Ag7Al3 [Pm], Cd substituting for Ag (site 3 of 7), 1 in 28 | DFT (LDA) | density of states N(E) averaged over approximately EF ± 0.4 eV: 0.250 states/eV per atom
Y2Au2Pb [P42/mnm], (100) surface, 7.9 Å film | DFT (r2SCAN) | density of states N(E) averaged over approximately EF ± 0.4 eV: 0.592 states/eV per atom
Co2AuS4 [I4_1/amd, #141], Cu substituting for Co (Cu_{Co}), site fraction 1/8 | DFT (r2SCAN) | density of states N(E) averaged over approximately EF ± 0.4 eV: 0.421 states/eV per atom
BaSn2Ge [I-42m] | DFT (r2SCAN) | density of states N(E) averaged over approximately EF ± 0.4 eV: 0.446 states/eV per atom | arithmetic mean of the Voigt and Reuss shear moduli: 21.59 GPa | isotropic Young's modulus in the Voigt–Reuss–Hill (VRH) scheme: 54.77 GPa | ΔE_mix vs. I4/mmm BaGe3 and I4/mmm BaSn3: 20.36 meV/atom | νH: 0.269 | isotropic aggregate VP: 3.296 km/s
B20 NiSi [P213], C substituting for Si, 1 in 16 | DFT (r2SCAN) | density of states N(E) averaged over approximately EF ± 0.4 eV: 0.292 states/eV per atom
MgScCu2 [Fm-3m, #225] | SOGGA | density of states N(E) averaged over approximately EF ± 0.4 eV: 0.630 states/eV per atom
Ta2TiNb3Mo10 [Amm2] | r2SCAN+SOC | density of states N(E) averaged over approximately EF ± 0.4 eV: 0.642 states/eV per atom
Li2NiO6I [R3, #146], Co substituting for Ni (Co_{Ni}), site fraction 1/4 | vdW-DF2 | density of states N(E) averaged over approximately EF ± 0.4 eV: 0.305 states/eV per atom | spin polarisation in the vicinity of the Fermi level: 58.62 % | total magnetic moment per cell: 2.998 μ_B | maximum local spin moment: 0.889 μ_B
TiVC [I-42d, #122] | DFT (r2SCAN) | density of states N(E) averaged over approximately EF ± 0.4 eV: 0.521 states/eV per atom
YScIrNi [F-43m], neutral Ir-on-Y antisite, 32-atom cell | DFT (r2SCAN) | density of states N(E) averaged over approximately EF ± 0.4 eV: 0.618 states/eV per atom
EuPt4In [F-43m], Ba substituting for Eu, 1 in 4 | DFT-PBEsol | density of states N(E) averaged over approximately EF ± 0.4 eV: 1.244 states/eV per atom | spin polarisation in the vicinity of the Fermi level: 69.26 % | total magnetic moment per cell: 19.69 μ_B | maximum local spin moment: 6.599 μ_B
Fe2CoGe [F-43m], Cu substituting for Co, 12.5% Cu | DFT-PBEsol | density of states N(E) averaged over approximately EF ± 0.4 eV: 0.666 states/eV per atom | spin polarisation in the vicinity of the Fermi level: -10.88 % | total magnetic moment per cell: 39.67 μ_B | maximum local spin moment: 2.620 μ_B
Sr2CaTaO6 [P21/c], Ba substituting for Ca, 1 in 4 | DFT-PBEsol | density of states N(E) averaged over approximately EF ± 0.4 eV: 0.826 states/eV per atom
TaMo3S6Se2 [P-6m2, #187] | GFN1-xTB (tight binding) (remark: doubtful: it relaxed to a cell whose proportions differ from the given one's by over 8%) | density of states N(E) averaged over approximately EF ± 0.4 eV: 0.255 states/eV per atom
Pd12AgSn3 [P4/mmm, #123], neutral Ag-on-Sn antisite (Ag_{Sn}) (site 1 of 2), 32-site supercell | DFT (r2SCAN) | density of states N(E) averaged over approximately EF ± 0.4 eV: 0.753 states/eV per atom
Zr4Mo4CN7 [Pm, #6], neutral vacancy on the Zr sublattice (V_{Zr}) (site 2 of 4), 32-site supercell | r2SCAN+rVV10 | density of states N(E) averaged over approximately EF ± 0.4 eV: 0.328 states/eV per atom